According to DFT-PBEsol, CaMg2Pb in P4/mmm has a cell volume per atom of 27 A^3/atom.